Computed values

Formula, Case, Functional, Remark, Result
Mo_3 cluster on the clean distorted cubic TaN(100) surface, lowest flat-lying form, PBEsol, "a soft, vacancy-free slab, unlike the real crystal", shortest Mo-Mo distance within the cluster 2.37 Å; shortest distance to a surface N atom 1.97 Å; net Bader charge on the cluster 0.24 e; net Hirshfeld spin moment on the cluster 0.0 μB; adhesion energy against the free cluster frozen in this shape (positive if bound) 9.28 eV
a 6-atom Mo cluster on bare β-Mo2N(001), lowest flat-lying form, PBEsol, -, shortest Mo-Mo distance within the cluster 2.28 Å; shortest distance to a surface N atom 2.03 Å; net Bader charge on the cluster 0.59 e; net Hirshfeld spin moment on the cluster 0.0 μB; adhesion energy against the free cluster frozen in this shape (positive if bound) 17.55 eV
Mo_6 cluster on the clean Ti-terminated TiN(111) surface, lowest flat-lying form, PBEsol, the slab's magnetism may be an artefact, shortest Mo-Mo distance within the cluster 2.25 Å; shortest distance to a surface Ti atom 2.54 Å; net Bader charge on the cluster -2.89 e; net Hirshfeld spin moment on the cluster 0.0 μB; adhesion energy against the free cluster frozen in this shape (positive if bound) 18.47 eV
cluster of 3 Mo atoms on Cu(111), lowest flat-lying form, r2SCAN+rVV10, -, shortest Mo-Mo distance within the cluster 2.28 Å; shortest distance to a surface Cu atom 2.52 Å; net Bader charge on the cluster 0.82 e; net Hirshfeld spin moment on the cluster 0.0 μB; adhesion energy against the free cluster frozen in this shape (positive if bound) 7.67 eV